Crystal & System & Functional & Remark & Result \\
\hline
InP(110) slab, initially bare, with Cl surface coverage of 2.7 atoms per square nanometre & surface unit cell of 1.47 nm² & r2SCAN+rVV10 & a rebuilt layer, which a real surface needn't reach & q_P from Bader analysis before modification, averaged over surface P that will bond to 1 added Cl -0.82 e; ⟨q_Bader⟩ after modification, surface P coordinated by 1 added Cl 0.24 e; avg. P-In back bond length, surface before modification, intact bonds, surface P with 1 added Cl 2.509 Å; average backbond length to In after the modification for surface P bound to 1 of the added Cl (intact backbonds only) 2.677 Å \\
initially bare a-InGaZnO4 with 12.0 HCl adsorbed per nm² & surface unit cell of 1.16 nm² & r2SCAN+rVV10 & a rebuilt layer, which a real surface needn't reach; one patch of a glass that a learned potential made & mean net Bader charge before modification, lifted surface In atoms bonded to 5 added Cl atoms 1.84 e; mean Bader charge after the modification, lifted surface In bonded to 5 Cl of the added atoms 1.70 e \\
Si(100)-(2×1) passivated with one H per dimer atom, in which 1.7 H/nm² have been swapped for I & surface unit cell of 1.18 nm² & r2SCAN+rVV10 & - & q_Si from Bader analysis before modification, averaged over surface Si that will bond to 1 added I 0.68 e; ⟨q_Bader⟩ after modification, surface Si coordinated by 1 added I 0.35 e; initial mean bond distance to back-bonded Si neighbours, intact bonds, for surface Si that takes up 1 added I 2.373 Å; avg. Si-Si back bond length, modified surface, intact bonds, surface Si with 1 added I 2.372 Å \\
Si0.5Ge0.5(100)-(2×1):H surface (one H on each dimer atom) with 19.6 O per nm² then adsorbed & surface unit cell of 1.23 nm² & r2SCAN+rVV10 & a rebuilt layer, which a real surface needn't reach; one random arrangement of the alloy & q_Si from Bader analysis before modification, averaged over surface Si that will bond to 3 added O 0.29 e; ⟨q_Bader⟩ after modification, surface Si coordinated by 3 added O 2.59 e; avg. length of intact Si–Ge/Si–Si back bonds, before modification, surface Si binding 3 added O 2.383 Å; mean bond distance ⟨r⟩ after surface treatment for the surviving backbonds to Ge and Si of a surface Si atom with 3 newly attached O 2.289 Å \\
F-adsorbed Mo(110) (θ = 21.5 F/nm², initially adsorbate-free surface) & surface unit cell of 0.84 nm² & r2SCAN+rVV10 & a rebuilt layer, which a real surface needn't reach & mean net Bader charge before modification, lifted surface Mo atoms bonded to 6 added F atoms -0.07 e; mean Bader charge after the modification, lifted surface Mo bonded to 6 F of the added atoms 3.02 e \\
β-Si3N4(0001) surface bearing 6.0 NH2 and 6.0 NH per nm², with 4.0 HCl per nm² adsorbed & surface unit cell of 1.50 nm² & r2SCAN+rVV10 & - & q_N from Bader analysis before modification, averaged over surface N that will bond to 1 added H -1.57 e; ⟨q_Bader⟩ after modification, surface N coordinated by 1 added H -1.49 e \\
Br-adsorbed Cu(110) (θ = 11.2 Br/nm², initially adsorbate-free surface) & surface unit cell of 0.72 nm² & r2SCAN+rVV10 & a rebuilt layer, which a real surface needn't reach & q_Cu from Bader analysis before modification, averaged over surface Cu that will bond to 1 added Br -0.01 e; ⟨q_Bader⟩ after modification, surface Cu coordinated by 1 added Br 0.13 e; initial mean bond distance to back-bonded Cu neighbours, intact bonds, for surface Cu that takes up 1 added Br 2.511 Å; avg. Cu-Cu back bond length, modified surface, intact bonds, surface Cu with 1 added Br 2.514 Å \\
AlN(0001), with NH2 on three in four of the top Al atoms and NH3 on the rest, after replacing 9.0 NH2 per nm² by Cl & 1.00 nm² cell & r2SCAN+rVV10 & the polar slab has an unscreened field & q_Al from Bader analysis before modification, averaged over surface Al that will bond to 1 added Cl 2.50 e; ⟨q_Bader⟩ after modification, surface Al coordinated by 1 added Cl 2.49 e; avg. Al-N back bond length, surface before modification, intact bonds, surface Al with 1 added Cl 1.890 Å; average backbond length to N after the modification for surface Al bound to 1 of the added Cl (intact backbonds only) 1.895 Å \\
(0001) face of low quartz (SiO2), initially adsorbate-free and closed by Si–O–Si linkages, with HF adsorbed to an areal density of 3.5 nm⁻² & surface unit cell of 1.44 nm² & r2SCAN+rVV10 & a rebuilt layer, which a real surface needn't reach & q_Si from Bader analysis before modification, averaged over surface Si that will bond to 1 added F 3.35 e; ⟨q_Bader⟩ after modification, surface Si coordinated by 1 added F 3.37 e; avg. Si-O back bond length, surface before modification, intact bonds, surface Si with 1 added F 1.605 Å; average backbond length to O after the modification for surface Si bound to 1 of the added F (intact backbonds only) 1.611 Å \\
initially bare RuAl(110), after adsorbing 23.9 O per nm² & 1.00 nm² cell & r2SCAN+rVV10 & a rebuilt layer, which a real surface needn't reach; r2SCAN+rVV10's magnetism here may be an artefact & q_Al from Bader analysis before modification, averaged over surface Al that will bond to 4 added O 1.72 e; ⟨q_Bader⟩ after modification, surface Al coordinated by 4 added O 2.45 e; avg. Al-Ru back bond length, surface before modification, intact bonds, surface Al with 4 added O 2.571 Å; average backbond length to Ru after the modification for surface Al bound to 4 of the added O (intact backbonds only) 2.807 Å \\
HCl/m-HfO2(-111) at a coverage of 10.7 HCl per nm², starting from the clean surface & surface unit cell of 1.31 nm² & r2SCAN+rVV10 & a rebuilt layer, which a real surface needn't reach & q_O from Bader analysis before modification, averaged over surface O that will bond to 1 added H -1.35 e; ⟨q_Bader⟩ after modification, surface O coordinated by 1 added H -1.32 e; avg. O-Hf back bond length, surface before modification, intact bonds, surface O with 1 added H 2.130 Å; average backbond length to Hf after the modification for surface O bound to 1 of the added H (intact backbonds only) 2.155 Å \\
F-containing a-Al2O3 with 0.9 HF/nm² adsorbed (rearranged structure) & surface unit cell of 1.11 nm² & r2SCAN+rVV10 & a rebuilt layer, which a real surface needn't reach; one patch of a glass that a learned potential made & q_Al from Bader analysis before modification, averaged over surface Al that will bond to 1 added F 2.59 e; ⟨q_Bader⟩ after modification, surface Al coordinated by 1 added F 2.60 e; avg. Al-O back bond length, surface before modification, intact bonds, surface Al with 1 added F 1.821 Å; average backbond length to O after the modification for surface Al bound to 1 of the added F (intact backbonds only) 1.808 Å \\